{"formula": "amorphous InGaZnO4 with a low mass density of 4.75 g cm⁻³", "case": "O atom (bonded to 1 In and 2 Zn; 3.43 Å from the defect) at an O vacancy (charge 0; the missing O was bonded to 1 In, 1 Ga and 1 Zn; nearest metals In at 1.5 Å, Zn at 1.7 Å, Ga at 2.7 Å, Zn at 2.9 Å and Zn at 3.5 Å)", "xc": "r2SCAN", "remark": "not checked against measurements; a learned potential made the glass; includes a lasting rearrangement of the glass; with the core hole its sign may differ", "initial-state O 1s core-level binding energy shift relative to the O average in the defect-free film [eV]": -0.49, "initial-state O 1s core-level binding energy shift relative to the same atom in the defect-free structure [eV]": -0.42}
{"formula": "amorphous In-Ga-Zn oxide (In:Ga:Zn = 1:3:2)", "case": "O atom (bonded to 1 Ga and 2 Zn; 3.90 Å from the defect) at an O vacancy holding one H (charge -1; as H on metal; the missing O was bonded to 1 In and 3 Ga; nearest metals Ga at 1.8 Å, Ga at 2.2 Å, In at 2.2 Å, Ga at 2.4 Å and Ga at 3.0 Å)", "xc": "r2SCAN", "remark": "not checked against measurements; a learned potential made the glass; metals trap two of the electrons, and in HSE06 such forms are almost never as stable as charge +1; includes a lasting rearrangement of the glass; without the cell's charged background, about 0.2 eV higher per unit of positive charge; with the core hole its sign may differ", "initial-state O 1s core-level binding energy shift relative to the O average in the defect-free film [eV]": -0.23, "initial-state O 1s core-level binding energy shift relative to the same atom in the defect-free structure [eV]": 0.03}
{"formula": "amorphous phase of In-Ga-Zn-O with 2:1:1 cation stoichiometry", "case": "O atom (bonded to 2 In and 1 Ga; 2.52 Å from the defect) at an O vacancy holding one H (charge +1; as H on metal; the missing O was bonded to 1 In, 1 Ga and 2 Zn; nearest metals In at 1.9 Å, Zn at 2.0 Å, Zn at 2.1 Å, Ga at 2.2 Å and Ga at 3.6 Å)", "xc": "r2SCAN", "remark": "not checked against measurements; a learned potential made the glass; without the cell's charged background, about 0.2 eV higher per unit of positive charge; with the core hole its sign may differ", "initial-state O 1s core-level binding energy shift relative to the O average in the defect-free film [eV]": -0.13, "initial-state O 1s core-level binding energy shift relative to the same atom in the defect-free structure [eV]": 0.35}
{"formula": "amorphous phase of In-Ga-Zn-O with 3:1:2 cation stoichiometry", "case": "O atom (bonded to 4 In; 2.38 Å from the defect) at an O vacancy holding one H (charge +1; as H on metal; the missing O was bonded to 3 In and 1 Zn; nearest metals Zn at 1.7 Å, In at 2.2 Å, In at 2.5 Å, In at 2.6 Å and In at 3.4 Å)", "xc": "r2SCAN", "remark": "not checked against measurements; a learned potential made the glass; includes a lasting rearrangement of the glass; without the cell's charged background, about 0.2 eV higher per unit of positive charge; with the core hole its sign may differ", "initial-state O 1s core-level binding energy shift relative to the O average in the defect-free film [eV]": 0.46, "initial-state O 1s core-level binding energy shift relative to the same atom in the defect-free structure [eV]": 0.17}
{"formula": "amorphous phase of In-Ga-Zn-O with 4:1:1 cation stoichiometry", "case": "O atom (bonded to 3 In and 1 Zn; 2.59 Å from the defect) at an O vacancy holding one H (charge -1; as H on metal; the missing O was bonded to 3 In and 1 Ga; nearest metals In at 2.2 Å, In at 2.2 Å, Ga at 2.6 Å, In at 2.9 Å and In at 3.0 Å)", "xc": "r2SCAN", "remark": "not checked against measurements; a learned potential made the glass; metals trap two of the electrons, and in HSE06 such forms are almost never as stable as charge +1; includes a lasting rearrangement of the glass; without the cell's charged background, about 0.2 eV higher per unit of positive charge; with the core hole its sign may differ", "initial-state O 1s core-level binding energy shift relative to the O average in the defect-free film [eV]": 0.84, "initial-state O 1s core-level binding energy shift relative to the same atom in the defect-free structure [eV]": 0.28}
{"formula": "amorphous In-Ga-O with In:Ga = 3:1", "case": "O atom (of a hydroxyl; neighbours Ga at 1.92 Å (which has 5 O), In at 2.14 Å (6 O), In at 2.25 Å (6 O); H at 1.021 Å; 1.02 Å from the defect) at interstitial H (charge +1; as a hydroxyl; nearest metals Ga at 2.4 Å, In at 2.5 Å, Ga at 2.5 Å, In at 2.5 Å and In at 2.6 Å)", "xc": "r2SCAN", "remark": "not checked against measurements; a learned potential made the glass; the structure isn't a minimum in HSE06; without the cell's charged background, about 0.2 eV higher per unit of positive charge; with the core hole its sign may differ", "initial-state O 1s core-level binding energy shift relative to the O average in the defect-free film [eV]": 0.67, "initial-state O 1s core-level binding energy shift relative to the same atom in the defect-free structure [eV]": 1.66}
{"formula": "amorphous In-Zn-O with In:Zn = 1:3", "case": "O atom (bonded to 1 In and 3 Zn; 3.34 Å from the defect) at an O vacancy (charge 0; the missing O was bonded to 3 In and 1 Zn; nearest metals In at 2.0 Å, In at 2.0 Å, In at 2.7 Å, Zn at 2.7 Å and Zn at 2.9 Å)", "xc": "r2SCAN", "remark": "not checked against measurements; a learned potential made the glass; it may ionize in a larger cell; with the core hole its sign may differ", "initial-state O 1s core-level binding energy shift relative to the O average in the defect-free film [eV]": -0.01, "initial-state O 1s core-level binding energy shift relative to the same atom in the defect-free structure [eV]": 0.01}
{"formula": "amorphous phase of In-Ga-Zn-O with 1:1:2 cation stoichiometry", "case": "O atom (bonded to 1 In and 3 Zn; 3.03 Å from the defect) at an O vacancy (charge +2; the missing O was bonded to 1 In and 2 Ga; nearest metals In at 2.2 Å, Ga at 3.0 Å, Ga at 3.0 Å, Zn at 3.1 Å and Ga at 3.4 Å)", "xc": "r2SCAN", "remark": "not checked against measurements; a learned potential made the glass; without the cell's charged background, about 0.2 eV higher per unit of positive charge; with the core hole its sign may differ", "initial-state O 1s core-level binding energy shift relative to the O average in the defect-free film [eV]": 0.34, "initial-state O 1s core-level binding energy shift relative to the same atom in the defect-free structure [eV]": 0.30}
{"formula": "amorphous Ga2O3", "case": "O atom (bonded to 3 Ga; 3.73 Å from the defect) at interstitial H (charge -1; as a hydroxyl; nearest metals Ga at 2.4 Å, Ga at 2.5 Å, Ga at 2.5 Å, Ga at 2.6 Å and Ga at 2.7 Å)", "xc": "r2SCAN", "remark": "not checked against measurements; a learned potential made the glass; metals trap two of the electrons, and in HSE06 such forms are almost never as stable as charge +1; includes a lasting rearrangement of the glass; without the cell's charged background, about 0.2 eV higher per unit of positive charge; with the core hole its sign may differ", "initial-state O 1s core-level binding energy shift relative to the O average in the defect-free film [eV]": -0.04, "initial-state O 1s core-level binding energy shift relative to the same atom in the defect-free structure [eV]": -0.02}